Simulation summary

At the r2SCAN meta-GGA level, a neutral vacant Al site (4-fold site) in LaIr2CoAl4 in R-3m (32-atom cell) shows an electronic DOS in a window of about ±0.4 eV centered on the Fermi energy of 0.482 states/eV per atom.
At the r2SCAN+D3(BJ)-ATM level, Te-site As (next to 3 Hg and 1 Zn) in ordered Hg0.75Zn0.25Te in Amm2 (6.25% As) shows a calculated energy gap between occupied and unoccupied states of 0.000 eV.